Computed values

r²SCAN predicts that SrGe6N8 (space group Imm2) (remark: signs depend on the cell's orientation) has an electrons' part of the Pockels coefficient (r23) of -0.50 pm/V, an electrons' part of the Pockels coefficient (r13) of -0.21 pm/V, an electrons' part of the Pockels coefficient (r42) of -0.51 pm/V, an electrons' part of the Pockels coefficient (r33) of 1.34 pm/V and an electrons' part of the Pockels coefficient (r51) of -0.20 pm/V. r2SCAN and r2SCAN+rVV10 predicts that Cd2TeS (space group I-42d, #122) (remark: signs depend on the cell's orientation) has an electrons' part of the Pockels coefficient (r41) of 3.16 pm/V and an electrons' part of the Pockels coefficient (r63) of 3.20 pm/V.